According to r2SCAN+rVV10, N substituting for O (next to 1 Zr) in Pb2ZrTiO6 in P4mm (1 in 18) (remark: doubtful) has a total spin magnetic moment of the cell of 1 Bohr magnetons and a highest spin magnetic moment among all atomic sites of 0.520 Bohr magnetons.
According to optB86b-vdW+U, a Br-on-I substitution (next to 3 Mn) in lead manganese iodide (PbMnI₄) in R3̄m, #166 (substituted fraction x = 1/16) has a total spin magnetic moment of the cell of 20 Bohr magnetons and a highest spin magnetic moment among all atomic sites of 4.622 Bohr magnetons.
At the LDA level, a neutral missing Ga atom in scandium gallium nitride (ScGaN₂) in R3̄m, #166 (in-plane biaxial strain of +1%, (0001) orientation (pseudocubic {111}), 28-atom simulation cell) (remark: doubtful) shows a total spin magnetic moment of the cell of 0.078 Bohr magnetons and a highest spin magnetic moment among all atomic sites of 0.004 Bohr magnetons.
At the PBEsol level, a neutral missing N atom (site 5 of 8) in Ge₃Si₃N₈ in Pm, #6 (28-atom supercell) (remark: doubtful) shows a total spin magnetic moment of the cell of 0.386 Bohr magnetons and a highest spin magnetic moment among all atomic sites of 0.041 Bohr magnetons.
At the PBEsol+D3(BJ) level, neutral antisite Ga on the P sublattice in gallium aluminum phosphide (GaAlP₂) in P4̄m2, #115 (32-atom supercell) (remark: doubtful: the moment doesn't fit the electron count, so bands are partly filled on this k-mesh) shows a total spin magnetic moment of the cell of 0.889 Bohr magnetons and a highest spin magnetic moment among all atomic sites of 0.119 Bohr magnetons.
At the PBE level, a S-on-Cl substitution in LiCl (lithium chloride) in Immm, #71 (1-in-16 doping, with +1.6% equibiaxial strain parallel to (110)) shows a total spin magnetic moment of the cell of 1 Bohr magnetons and a highest spin magnetic moment among all atomic sites of 0.855 Bohr magnetons.
At the RPBE level, a C-on-N substitution (next to 2 Al and 4 Ga) in aluminum gallium nitride (Al₂GaN₃) in I4/mmm, #139 (substituted fraction x = 1/15) (remark: doubtful: the moment doesn't fit the electron count, so bands are partly filled on this k-mesh) shows a total spin magnetic moment of the cell of 0.820 Bohr magnetons and a highest spin magnetic moment among all atomic sites of 0.146 Bohr magnetons.
According to PBE+U, a Ta-on-Ti substitution in BaSrHfTiO₆ in I4̄, #82 (substituted fraction x = 1/4) (remark: doubtful: the moment doesn't fit the electron count, so bands are partly filled on this k-mesh) has a total spin magnetic moment of the cell of 0.563 Bohr magnetons and a highest spin magnetic moment among all atomic sites of 0.134 Bohr magnetons.
At the WC level, a Br-on-Te substitution (next to 3 V) in WVS₂Te₂ in P3m1, #156 (substituted fraction x = 1/8) shows a total spin magnetic moment of the cell of 1.67 Bohr magnetons and a highest spin magnetic moment among all atomic sites of 0.419 Bohr magnetons.
According to PBEsol, a N-on-O substitution (next to 1 Hf and 1 Zr) in barium hafnium zirconium oxide (Ba₂HfZrO₆) in P4/mmm, #123 (x_N = 8.33%) has a total spin magnetic moment of the cell of 1.001 Bohr magnetons and a highest spin magnetic moment among all atomic sites of 0.495 Bohr magnetons.
At the r2SCAN level, a neutral Ti vacancy (site 1 of 2) in BaSrTi2O6 in R3m (40-atom cell) (remark: doubtful: the moment doesn't fit the electron count, so bands are partly filled on this k-mesh) shows a total spin magnetic moment of the cell of 3.584 Bohr magnetons and a highest spin magnetic moment among all atomic sites of 0.390 Bohr magnetons.
At the PBE+D3(BJ) level, a neutral missing Si atom in SnSiO₄ in Cmmm, #65 (in-plane biaxial strain of +0.8%, (001)-oriented ({001} in the tetragonal setting), supercell size 24 atoms) shows a total spin magnetic moment of the cell of 3.978 Bohr magnetons and a highest spin magnetic moment among all atomic sites of 0.356 Bohr magnetons.